compound; space group; functional; remark; total energy with respect to the I-42d structure [meV per atom]
GeSe2; Pa-3; DFT (PBEsol); doubtful: it includes the strain energy of another functional's geometry; 81.42
CuInS2; R3m; DFT (PBE); -; 82.65
ZnGeAs2; R3m; AM05; doubtful: it includes the strain energy of another functional's geometry; 59.07
ordered Mg0.5Zn0.5O; R-3m; PW91; -; 29.01
4H-SnS2; -; MACE-MPA-0+D3(BJ) (machine-learned potential); -; -125.2
LiAgF2; Pmn21; DFT (PBE); -; -4.92
AgInS2; R3m; PET-OMat-S (machine-learned potential); -; 80.84
AgGaS2; R3m; DFT (PBEsol); -; 149.5
SiO2; I41/amd; DFT (r2SCAN); -; 211.5
CuAu-ordered CuInSe2; -; DFT (r2SCAN); -; 2.42